{"formula": "the first transition state in the aqueous cleavage of the Al-N bond of Al(OH)2(H2O)-NHAl(OH)2(H2O) (a cluster model of AlN) by HF", "case": "3 further explicit waters, etchant at 1 mol/L, a path on which the metal first binds the new group; at this point: Al-F forms", "xc": "ωB97M-V/SMD//B3LYP-D4", "Wiberg bond index of the Al–N bond to the leaving group": 0.47, "partial charge on the central Al from IAO population analysis [e]": 1.49, "IAO atomic charge on the departing N atom [e]": -1.04, "WBI of the forming Al–F bond": 0.13}